1. amorphous SiO2 with 4.1 OH per 100 Å² of surface, bis(cyclopentadienyl)ruthenium adsorbed on a full inhibitor layer of trimethoxy(propyl)silane (bound by Si(nPr)(OMe)3 + H* → SiC5H13O2* + CH4O; 2.8 per nm²), 1.45 nm² supercell, gas pressure 10 Pa: transition-state theory on optB88-vdW//r2SCAN+rVV10 (remark: not checked against measurements; one patch of a glass that a learned potential made; the slab has a lower form; with estimated vibrations) log10 θ_mol,eq (fractional, non-reactive) at 250 °C -6.5